According to ωB97M-V//ωB97X-D3(BJ), the gas-phase dissociation ZnPh⁻ → Zn + Ph⁻ (remark: not checked against measurements) has a dissociation energy (T = 0 K) of 1.09 eV.
According to ωB97M-V//ωB97X-D3(BJ), the gas-phase dissociation Rh(NMe2)3⁺ → Rh(NMe2)2⁺ + NMe2 (remark: not checked against measurements; the double hybrid and the other functionals disagree; a structure keeps a stray imaginary mode; a ground state's spin is unsure; spin-contaminated) has a dissociation energy (T = 0 K) of 2.20 eV.
According to ωB97M-V//ωB97X-D3(BJ), the gas-phase dissociation SnCpCl3⁺ → SnCl3 + Cp⁺ (remark: not checked against measurements) has a dissociation energy (T = 0 K) of 2.00 eV.
According to ωB97M-V//ωB97X-D3(BJ), the gas-phase dissociation TiOCl2⁻ → TiOCl + Cl⁻ (remark: not checked against measurements; unsure, as CCSD(T) disagrees) has a dissociation energy (T = 0 K) of 3.45 eV.
At the ωB97M-V//ωB97X-D3(BJ) level, the dissociation of gaseous RuF3⁺ into RuF2 and F⁺ (remark: not checked against measurements; a ground state's spin is unsure) shows a dissociation energy (T = 0 K) of 9.91 eV.
At the ωB97M-V//ωB97X-D3(BJ) level, the gas-phase dissociation MoCl4(NMe2)⁻ → MoCl3(NMe2) + Cl⁻ (remark: not checked against measurements) shows a dissociation energy (T = 0 K) of 2.35 eV.
According to ωB97M-V//ωB97X-D3(BJ), the gas-phase dissociation SnCl4(PH3)⁺ (in loosely held pieces) → SnCl3(PH3) + Cl⁺ (remark: not checked against measurements; DFT may falsely share the charge between the ion's pieces) has a dissociation energy (T = 0 K) of 7.25 eV.
At the ωB97M-V//ωB97X-D3(BJ) level, the gas-phase dissociation GeCl2(SMe2)⁺ → GeCl2 + Me2S⁺ (remark: not checked against measurements) shows a dissociation energy (T = 0 K) of 0.95 eV.
According to ωB97M-V//ωB97X-D3(BJ), the gas-phase fragmentation of precursor ion Al(OH)2⁺ to product ion Al(OH)⁺ and neutral OH (remark: not checked against measurements; a structure keeps a stray imaginary mode) has a dissociation energy (T = 0 K) of 5.08 eV.
At the ωB97M-V//ωB97X-D3(BJ) level, the gas-phase dissociation SiMeBr2⁺ → SiBr2⁺ + CH3 (remark: not checked against measurements) shows a dissociation energy (T = 0 K) of 4.17 eV.
According to ωB97M-V//ωB97X-D3(BJ), the gas-phase dissociation nBuSH⁻ (in loosely held pieces) → CH2CH2SH + C2H5⁻ (parent molecule: 1-butanethiol) (remark: not checked against measurements; the ion is at best metastable) has a dissociation energy (T = 0 K) of 3.32 eV.
At the ωB97M-V//ωB97X-D3(BJ) level, the gas-phase dissociation VO2F⁺ → VO2⁺ + F (remark: not checked against measurements; the double hybrid and the other functionals disagree) shows a dissociation energy (T = 0 K) of 2.89 eV.
According to ωB97M-V//ωB97X-D3(BJ), the gas-phase dissociation AlMe2(SiMe3)⁻ → AlMe2⁻ + SiMe3 (remark: not checked against measurements) has a dissociation energy (T = 0 K) of 2.29 eV.
At the ωB97M-V//ωB97X-D3(BJ) level, the MoO2Cl⁻ + F dissociation channel of isolated MoO2FCl⁻ (remark: not checked against measurements; a ground state's spin is unsure) shows a dissociation energy (T = 0 K) of 5.41 eV.
At the ωB97M-V//ωB97X-D3(BJ) level, the gas-phase dissociation Rh(MeCp)(C4H6)⁻ (rearranged) → Rh(C4H6)⁻ + MeCp (ligand: butadiene) (remark: not checked against measurements; a ground state's spin is unsure; the ion is at best metastable) shows a dissociation energy (T = 0 K) of 3.59 eV.
According to ωB97M-V//ωB97X-D3(BJ), the gas-phase dissociation Zr(MeCp)2(OMe)⁻ → Zr(MeCp)(OMe) + MeCp⁻ (remark: not checked against measurements; more diffuse functions might bind the anion more) has a dissociation energy (T = 0 K) of 2.97 eV.
According to ωB97M-V//ωB97X-D3(BJ), loss of F⁻ from gaseous IrF3Cl⁻ to give IrF2Cl (remark: not checked against measurements) has a dissociation energy (T = 0 K) of 4.51 eV.
At the ωB97M-V//ωB97X-D3(BJ) level, the gas-phase dissociation ZrCp2⁺ → ZrCp + Cp⁺ (remark: not checked against measurements; a ground state's spin is unsure) shows a dissociation energy (T = 0 K) of 8.04 eV.
At the ωB97M-V//ωB97X-D3(BJ) level, the gas-phase dissociation Mo(NMe2)⁻ → Mo + NMe2⁻ (remark: not checked against measurements) shows a dissociation energy (T = 0 K) of 2.37 eV.
At the ωB97M-V//ωB97X-D3(BJ) level, the gas-phase dissociation InH2(OSiMe3)⁺ → InH2 + OSiMe3⁺ (rearranged) (remark: not checked against measurements) shows a dissociation energy (T = 0 K) of 1.43 eV.
According to ωB97M-V//ωB97X-D3(BJ), the gas-phase dissociation Zn(OAc)2⁻ → Zn(OAc)⁻ (rearranged) + OAc (remark: not checked against measurements) has a dissociation energy (T = 0 K) of 3.13 eV.
According to ωB97M-V//ωB97X-D3(BJ), loss of F⁻ from gaseous AlHF⁻ to give AlH (remark: not checked against measurements) has a dissociation energy (T = 0 K) of 3.15 eV.
According to ωB97M-V//ωB97X-D3(BJ), the gas-phase dissociation WCl5(OMe2)⁻ → WCl5⁻ + Me2O (remark: not checked against measurements; far from the other functionals) has a dissociation energy (T = 0 K) of 0.65 eV.
At the ωB97M-V//ωB97X-D3(BJ) level, the gas-phase dissociation PdCp(OH)⁺ → PdCp + OH⁺ (remark: not checked against measurements; a structure keeps a stray imaginary mode) shows a dissociation energy (T = 0 K) of 8.04 eV.